compound, space group, theory, shear modulus of elasticity [GPa], Young's modulus [GPa]
KNaMg2H2F4, Immm, r2SCAN+rVV10, 42, 102